{"compound": "Ba4Si2Te5S3", "space_group": "P1, No. 1", "method": "r²SCAN", "mean nearest-neighbour distance of Te [Å]": 2.526}
{"compound": "zirconium tritelluride", "space_group": "P21/m, No. 11", "method": "r2SCAN+D3(BJ)", "mean nearest-neighbour distance of Te [Å]": 2.883}
{"compound": "CsTl2NbTeSe3", "space_group": "Cm, No. 8", "method": "HSE", "mean nearest-neighbour distance of Te [Å]": 2.638, "mean nearest-neighbour distance of Se [Å]": 2.386}
{"compound": "Cs4TeSe5", "space_group": "Cm, No. 8", "method": "r²SCAN", "mean nearest-neighbour distance of Te [Å]": 2.558, "mean nearest-neighbour distance of Se [Å]": 2.454}